First-principles data

When hexagonal ordered Hf0.5Ti0.5N in #187 is calculated with DFT (r2SCAN), the density of states within about 0.2 eV of the Fermi level is 0.265 states/eV per atom and the mean Fermi velocity is 4.192 10⁵ m/s.
We ran DFT-PBEsol on tetragonal O6Sr2TaTi in #123 and found that its density of states within about 0.2 eV of the Fermi level is 0.204 states/eV per atom.
When trigonal AlCCrTi in #164 is calculated with DFT-PBE, the density of states within about 0.2 eV of the Fermi level is 0.481 states/eV per atom.
We ran r2SCAN+rVV10 on hcp silver in #194 and found that its density of states within about 0.2 eV of the Fermi level is 0.274 states/eV per atom.
When tetragonal CoIrNiSi6 in #107 (+3% equibiaxial strain in (001), other strain components zero) is calculated with AM05, the density of states within about 0.2 eV of the Fermi level is 0.290 states/eV per atom.
When monoclinic ordered NbW0.5Mo0.5 in #10 ((100) biaxial strain, ε = -2.4%) is calculated with DFT (r2SCAN), the density of states within about 0.2 eV of the Fermi level is 0.612 states/eV per atom, the mean Fermi velocity is 6.551 10⁵ m/s, the energy relative to the unstrained cell is 14.89 meV/atom and the mean in-plane stress, positive in tension is -6.104 GPa.
We ran r2SCAN+rVV10 on orthorhombic CSiSnZr in #25 and found that its density of states within about 0.2 eV of the Fermi level is 0.638 states/eV per atom.
When tetragonal AlAsGa2N4 in #111 is calculated with DFT-PBE, the density of states within about 0.2 eV of the Fermi level is 0.114 states/eV per atom.
When tetragonal NbRu (ε_[110] = +1.2%, uniaxial) is calculated with DFT (r2SCAN), the density of states within about 0.2 eV of the Fermi level is 1.069 states/eV per atom and the mean Fermi velocity is 4.933 10⁵ m/s.
When orthorhombic AuIPSb in #26 (under 4 GPa pressure) is calculated with r2SCAN+D3(BJ), the density of states within about 0.2 eV of the Fermi level is 0.409 states/eV per atom.
We ran optB86b-vdW on hcp palladium in #194 and found that its density of states within about 0.2 eV of the Fermi level is 2.377 states/eV per atom.
When orthorhombic Fe2Ni3Pt3 in #65 (under 20 GPa pressure) is calculated with DFT (r2SCAN), the density of states within about 0.2 eV of the Fermi level is 0.509 states/eV per atom, the spin polarisation near the Fermi level is -51.70 % and the largest spin moment on one atom is 3.446 μB.